First-principles data

| compound | case | functional | remark | result |
|---|---|---|---|---|
| amorphous In-Ga mixed oxide with a molar In-to-Ga ratio of 3:1 | O atom (bonded to 4 In; 2.98 Å from the defect) at interstitial H (charge -1; as a hydroxyl; nearest metals In at 2.6 Å, In at 2.6 Å, In at 2.7 Å, In at 2.7 Å and In at 3.1 Å) | HSE06 on r2SCAN geometries | such values missed their lab check; a learned potential made the glass; metals trap two of the electrons, and in HSE06 such forms are almost never as stable as charge +1; includes a lasting rearrangement of the glass | C_Q(¹⁷O) 1.97 MHz |
| amorphous In-Zn mixed oxide with a molar In-to-Zn ratio of 2:1 | O atom (bonded to 3 In and 1 Zn; 3.29 Å from the defect) at an O vacancy holding two H (charge +2; as one H on metal and a hydroxyl; the missing O was bonded to 4 In; nearest metals In at 1.9 Å, In at 2.0 Å, In at 2.4 Å, In at 2.6 Å and In at 3.3 Å) | LAK on r2SCAN geometries | such values missed their lab check; a learned potential made the glass; includes a lasting rearrangement of the glass | C_Q(¹⁷O) 2.83 MHz |
| amorphous 4:1:1 indium-gallium-zinc oxide | O atom (bonded to 5 In; 3.20 Å from the defect) at an O vacancy (charge +2; the missing O was bonded to 3 In and 2 Zn; nearest metals In at 2.3 Å, Zn at 2.5 Å, In at 2.5 Å, Zn at 2.5 Å and In at 2.6 Å) | HSE06 on r2SCAN geometries | such values missed their lab check; a learned potential made the glass; includes a lasting rearrangement of the glass | C_Q(¹⁷O) 2.73 MHz |
| amorphous 1:3:2 indium-gallium-zinc oxide | O atom (bonded to 3 Ga; 2.85 Å from the defect) at an O vacancy with one H 3.8 Å away (charge -1; as H on metal; the missing O was bonded to 3 Ga; the metals nearest to the vacant site are Ga at 1.4 Å, In at 2.1 Å, Zn at 2.4 Å, Ga at 3.3 Å and Ga at 3.4 Å) | LAK on r2SCAN geometries | such values missed their lab check; a learned potential made the glass; metals trap two of the electrons, and in HSE06 such forms are almost never as stable as charge +1 | C_Q(¹⁷O) 5.19 MHz |
| amorphous 2:3:1 indium-gallium-zinc oxide | O atom (bonded to 1 In and 2 Ga; 2.86 Å from the defect) at an O vacancy with one H 3.4 Å away (charge -1; as H on metal; the missing O was bonded to 2 In, 1 Ga and 1 Zn; the metals nearest to the vacant site are In at 1.5 Å, In at 1.8 Å, In at 2.6 Å, In at 2.8 Å and Ga at 3.4 Å) | HSE06 on r2SCAN geometries | such values missed their lab check; a learned potential made the glass; metals trap two of the electrons, and in HSE06 such forms are almost never as stable as charge +1 | C_Q(¹⁷O) 4.87 MHz |
| amorphous In-Ga oxide (In:Ga = 1:1) | O atom (bonded to 3 Ga; 3.03 Å from the defect) at an O vacancy (charge +2; the missing O was bonded to 1 In and 2 Ga; nearest metals Ga at 1.7 Å, Ga at 1.8 Å, In at 2.1 Å, Ga at 2.9 Å and Ga at 3.2 Å) | HSE06 on r2SCAN geometries | such values missed their lab check; a learned potential made the glass; includes a lasting rearrangement of the glass | C_Q(¹⁷O) 5.70 MHz |
| amorphous Ga2O3 | O atom (bonded to 3 Ga; 2.07 Å from the defect) at an O vacancy (charge +2; the missing O was bonded to 4 Ga; nearest metals Ga at 2.1 Å, Ga at 2.2 Å, Ga at 2.3 Å, Ga at 2.5 Å and Ga at 3.4 Å) | LAK on r2SCAN geometries | such values missed their lab check; a learned potential made the glass | C_Q(¹⁷O) 4.38 MHz |
| amorphous 1:4:1 indium-gallium-zinc oxide | O atom (bonded to 3 Ga at 1.86 to 2.07 Å), undefected host, quenched structure no. 5 | HSE06 on r2SCAN geometries | such values missed their lab check; a learned potential made the glass | C_Q(¹⁷O) 5.28 MHz |
| amorphous 1:3:6 indium-gallium-zinc oxide | O atom (bonded to 1 In, 1 Ga and 1 Zn; to 2 In, 1 Ga and 1 Zn without the defect; 1.81 Å from the defect) at an O vacancy holding two H (charge +2; as one H on metal and a hydroxyl; the missing O was bonded to 3 In and 1 Zn; nearest metals In at 2.2 Å, In at 2.4 Å, Zn at 2.5 Å, In at 3.1 Å and In at 3.2 Å) | r2SCAN | such values missed their lab check; a learned potential made the glass | C_Q(¹⁷O) 3.52 MHz; EFG tensor asymmetry 0.37 |
| amorphous 10:1:1 indium-gallium-zinc oxide | O atom (bonded to 4 In at 2.12 to 2.20 Å), undefected host, quenched structure no. 7 | r2SCAN | such values missed their lab check; a learned potential made the glass; the sign means little, as η is near 1 | C_Q(¹⁷O) 1.61 MHz; EFG tensor asymmetry 0.99 |
| amorphous In-Ga-Zn oxide (In:Ga:Zn = 5:1:6) | O atom (bonded to 2 In, 1 Ga and 1 Zn at 1.88 to 2.39 Å), defect-free, quenched sample 5 | r2SCAN | such values missed their lab check; a learned potential made the glass; the sign means little, as η is near 1 | C_Q(¹⁷O) 1.88 MHz; EFG tensor asymmetry 0.94 |
| amorphous In-Zn mixed oxide with a molar In-to-Zn ratio of 1:3 | O atom (bonded to 4 Zn; 3.95 Å from the defect) at interstitial H (charge -1; as H on metal; nearest metals Zn at 1.6 Å, Zn at 1.7 Å, Zn at 2.0 Å, Zn at 2.6 Å and Zn at 3.4 Å) | r2SCAN | such values missed their lab check; a learned potential made the glass; usually not the lowest form at this charge | C_Q(¹⁷O) -1.84 MHz; EFG tensor asymmetry 0.74 |
| amorphous Ga-Zn mixed oxide with a molar Ga-to-Zn ratio of 5:1 | O atom (bonded to 2 Ga and 1 Zn; 3.57 Å from the defect) at interstitial H (charge -1; as H on metal; nearest metals Ga at 1.7 Å, Zn at 1.7 Å, Ga at 3.0 Å, Ga at 3.1 Å and Ga at 3.2 Å) | LAK on r2SCAN geometries | such values missed their lab check; a learned potential made the glass; usually not the lowest form at this charge; includes a lasting rearrangement of the glass | C_Q(¹⁷O) 4.17 MHz |
| amorphous In-Ga mixed oxide with a molar In-to-Ga ratio of 2:1 | O atom (bonded to 2 In and 1 Ga; 2.08 Å from the defect) at interstitial H (charge -1; as a hydroxyl; nearest metals In at 2.8 Å, In at 2.8 Å, In at 3.0 Å, In at 3.0 Å and In at 3.2 Å) | HSE06 on r2SCAN geometries | such values missed their lab check; a learned potential made the glass; metals trap two of the electrons, and in HSE06 such forms are almost never as stable as charge +1; includes a lasting rearrangement of the glass | C_Q(¹⁷O) 3.16 MHz |
| amorphous 2:1:3 indium-gallium-zinc oxide | O atom (bonded to 1 In, 1 Ga and 1 Zn; 3.81 Å from the defect) at an O vacancy (charge 0; the missing O was bonded to 3 In and 1 Zn; nearest metals Zn at 1.9 Å, In at 1.9 Å, In at 2.1 Å, In at 2.3 Å and Ga at 3.3 Å) | r2SCAN | such values missed their lab check; a learned potential made the glass | C_Q(¹⁷O) 5.05 MHz; EFG tensor asymmetry 0.19 |
| amorphous 1:2:1 indium-gallium-zinc oxide | O atom (bonded to 1 In, 1 Ga and 1 Zn; 3.24 Å from the defect) at interstitial H (charge -1; as a hydroxyl; nearest metals Zn at 2.5 Å, Ga at 2.5 Å, Ga at 2.6 Å, Zn at 2.9 Å and Ga at 3.1 Å) | r2SCAN | such values missed their lab check; a learned potential made the glass; it may ionize in a larger cell; metals trap two of the electrons, and in HSE06 such forms are almost never as stable as charge +1; includes a lasting rearrangement of the glass | C_Q(¹⁷O) 6.13 MHz; EFG tensor asymmetry 0.28 |
| amorphous Ga-Zn oxide (Ga:Zn = 2:1) | O atom (neighbours Ga at 1.80 Å (which has 4 O), Ga at 1.85 Å (3 O), Zn at 1.92 Å (4 O); 2.8 Å from the defect) at an O vacancy holding one H (charge -1; as H on metal; the missing O was bonded to 3 Ga; nearest metals Ga at 1.6 Å, Ga at 1.7 Å, Ga at 2.2 Å, Zn at 3.3 Å and Ga at 3.5 Å) | r2SCAN | such values missed their lab check; a learned potential made the glass; metals trap two of the electrons | C_Q(¹⁷O) 4.06 MHz; EFG tensor asymmetry 0.34 |
| amorphous In-Ga mixed oxide with a molar In-to-Ga ratio of 1:2 | O atom (bonded to 2 In and 1 Ga; 3.98 Å from the defect) at an O vacancy holding one H (charge +1; as H on metal; the missing O was bonded to 2 In and 2 Ga; nearest metals Ga at 1.9 Å, In at 2.1 Å, In at 2.3 Å, Ga at 2.5 Å and Ga at 3.7 Å) | HSE06 on r2SCAN geometries | such values missed their lab check; a learned potential made the glass; the structure isn't a minimum in HSE06 | C_Q(¹⁷O) 5.92 MHz |
| amorphous 3:1:1 indium-gallium-zinc oxide | O atom (bonded to 4 In; 3.78 Å from the defect) at an O vacancy with one H 2.9 Å away (charge -1; as H on metal; the missing O was bonded to 2 In, 1 Ga and 1 Zn; the metals nearest to the vacant site are In at 1.4 Å, Ga at 1.7 Å, In at 2.5 Å, Zn at 2.5 Å and In at 3.6 Å) | r2SCAN | such values missed their lab check; a learned potential made the glass; metals trap two of the electrons, and in HSE06 such forms are almost never as stable as charge +1 | C_Q(¹⁷O) 2.24 MHz; EFG tensor asymmetry 0.35 |
| amorphous In-Zn mixed oxide with a molar In-to-Zn ratio of 1:1 | O atom (bonded to 3 In and 1 Zn; 2.94 Å from the defect) at an O vacancy holding one H (charge +1; as H on metal; the missing O was bonded to 2 In and 2 Zn; nearest metals Zn at 1.9 Å, In at 2.1 Å, In at 2.2 Å, Zn at 2.3 Å and Zn at 3.0 Å) | r2SCAN | such values missed their lab check; a learned potential made the glass | C_Q(¹⁷O) -3.56 MHz; EFG tensor asymmetry 0.84 |
| amorphous In-Ga-Zn oxide (In:Ga:Zn = 3:1:2) | O atom (bonded to 3 In and 1 Ga; 3.10 Å from the defect) at an O vacancy (charge 0; the missing O was bonded to 1 In and 2 Zn; nearest metals Zn at 1.7 Å, Zn at 1.8 Å, In at 1.8 Å, In at 3.2 Å and Ga at 3.5 Å) | r2SCAN | such values missed their lab check; a learned potential made the glass | C_Q(¹⁷O) 2.84 MHz; EFG tensor asymmetry 0.40 |
| amorphous In-Zn oxide (In:Zn = 1:5) | O atom (bonded to 1 In and 4 Zn at 2.01 to 2.31 Å), defect-free, quenched sample 5 | HSE06 on r2SCAN geometries | such values missed their lab check; a learned potential made the glass | C_Q(¹⁷O) 2.44 MHz |
| amorphous 3:2:1 indium-gallium-zinc oxide | O atom (bonded to 2 In and 2 Ga; 3.94 Å from the defect) at an O vacancy (charge +2; the missing O was bonded to 1 In and 2 Ga; nearest metals In at 1.9 Å, Ga at 2.2 Å, Ga at 2.7 Å, Ga at 3.4 Å and Ga at 3.5 Å) | r2SCAN | such values missed their lab check; a learned potential made the glass; includes a lasting rearrangement of the glass | C_Q(¹⁷O) 3.23 MHz; EFG tensor asymmetry 0.58 |
| amorphous In-Ga mixed oxide with a molar In-to-Ga ratio of 1:5 | O atom (bonded to 3 Ga; 2.94 Å from the defect) at an O vacancy holding one H (charge +1; as H on metal; the missing O was bonded to 4 Ga; nearest metals Ga at 1.9 Å, Ga at 2.2 Å, Ga at 2.3 Å, Ga at 2.5 Å and Ga at 3.3 Å) | HSE06 on r2SCAN geometries | such values missed their lab check; a learned potential made the glass | C_Q(¹⁷O) 4.91 MHz |